## NpRh3Zn2 [P-3m1]
r2SCAN meta-GGA results
mean formation energy of a set of vacancies: 1.07 eV

## Ni6GaSi [P4/mmm, No. 123]
r2SCAN meta-GGA results
√⟨v_F²⟩: 2.05 10⁵ m/s
ħω_p,a: 2.69 eV
Drude plasma frequency for E ∥ b: 2.69 eV
ħω_p,c: 2.55 eV

## Ca7Ni12WO32 [P1]
r²SCAN+U results
calculated electronic band gap: 0.84 eV

## Y5AuTe4 [I4/m], (110) surface
r2SCAN meta-GGA results
E_surf: 0.58 J m-2

## Zr2InC MAX phase [P63/mmc, No. 194], (0001) surface plane
the study of adsorption in HSE06 (starting from r²SCAN's structures) results
ΔE_H* (HSE06): -1.598 eV

## YZrZn17 [R3m, No. 160]
r2SCAN meta-GGA results
ΔHf: -0.23 eV/atom

## cubic magnesium nitride
r2SCAN meta-GGA results
interband spacing to the next-higher band at the electron band edge: 1.11 eV
minimum splitting between the top two valence bands near the VBM: 0.00 eV
smallest principal effective mass of holes: 4.39 mₑ
effective hole mass mh* along the direction of largest mass: 4.39 mₑ
splitting between the spin-up and spin-down valence band maxima: 0.00 eV
separation ΔE between the top valence band and the next lower band at the hole band edge: 0.06 eV

## pentatungsten trisilicide [I4/mcm, No. 140]
r2SCAN meta-GGA results
crystal density: 14.38 g/cm^3
formation energy ΔEcp relative to the most competing phases: 175 meV/atom
cohesive energy (E_coh): 6.73 eV/atom
density of states at the Fermi energy: 0.68 per eV per atom
lab value: density = 14.4 g/cm³ (298 K)

## Ti4Ni2P3 [Amm2, No. 38]
GGA-PBEsol results
ΔHf: -1.16 eV/atom

## CuZn8Be8Ge16N32 [P2, No. 3], spin polarisation off
r2SCAN meta-GGA results
cell volume per atom: 10.4 Å3/atom

## Sc2Co [I4/mcm]
r²SCAN+rVV10 results
bulk elastic modulus: 77 GPa

## Cu2ZnSiTeSe3 [P1, No. 1]
r2SCAN meta-GGA results
ΔHf: -0.41 eV/atom

## LaAu3Sn2 [P6/mmm]
r2SCAN meta-GGA results
shear modulus μ: 19 GPa
elastic modulus (E): 52 GPa

## Sc5SiTe5 [C2/m]
r²SCAN+rVV10 results
total magnetic moment per atom: 0.00 μB per atom

## TlUF6 [Fm-3m]
r²SCAN+rVV10 results
cell volume per atom: 28.1 Å3/atom

## BaMn2P2 [I4/mmm, No. 139]
HSE06 hybrid DFT results
calculated electronic band gap: 1.03 eV

## ordered Mg0.6Hg0.4Se [I-4m2, No. 119]
r²SCAN+rVV10 results
crystal density: 5.31 g/cm^3
formation energy ΔEcp relative to the most competing phases: 29 meV/atom
cohesive energy (E_coh): 2.99 eV/atom

## Pd5AuIn3 [P63/mcm, No. 193]
DFT-LDA results
ΔHf: -0.49 eV/atom

## Tb3ThC2 [R-3m, No. 166]
vdW-DF3-opt2 results
remark: 4f moments left out
total magnetic moment per atom: 0.00 μB per atom

## Sr2GeSe4 [Ama2, No. 40]
an optimally tuned hybrid (PBE-based, with a spin-orbit correction) results
calculated direct–fundamental bandgap difference (optimally tuned hybrid functional): 0.09 eV

## YCo8O4(PO4)3F4 [P1, No. 1]
r²SCAN+U results
ΔHf: -2.05 eV/atom

## Ba4Cu2Sc2O9 [Pmmm], (100) surface
r2SCAN meta-GGA results
E_surf: 0.96 J m-2

## BaZn2O3 [Immm, No. 71]
r2SCAN meta-GGA results
shear modulus μ: 56 GPa
elastic modulus (E): 146 GPa

## Cu3TiSe4 [P-43m, No. 215], (211) surface plane
r2SCAN meta-GGA results
E_surf: 0.54 J m-2